Computed values

crystal  symmetry  system  theory  unpaired electron count at charge -1  unpaired electron count at charge -2
Li2Mg2(SO4)3  Pbcn  Mg vacancy  r2SCAN with HSE06 band edges  1  0.00